Calculated properties

formula	symmetry	method	volume [Å³/atom]
BiCu2Ca2Sb	P-4m2, tetragonal	BEEF-vdW	25.0